DFT results

| formula | system | theory | remark | ¹⁷O quadrupole coupling C_Q (eQV_zz/h) [MHz] |
|---|---|---|---|---|
| a-InGaZnO4 (cooling rate 3 K/ps) | O atom (bonded to 1 In, 2 Ga and 1 Zn; 3.17 Å from the defect) at an O vacancy holding one H (charge -1; as H on metal; the missing O was bonded to 2 In and 1 Ga; nearest metals Ga at 1.5 Å, In at 1.8 Å, In at 2.3 Å, Zn at 3.1 Å and Zn at 3.2 Å) | LAK on r2SCAN geometries | such values missed their lab check; a learned potential made the glass; it may ionize in a larger cell; metals trap two of the electrons, and in HSE06 such forms are almost never as stable as charge +1 | 1.61 |